PdAu in I41/amd
functional: DFT (r2SCAN)
Au d-band centre (occupied states only): -3.92 eV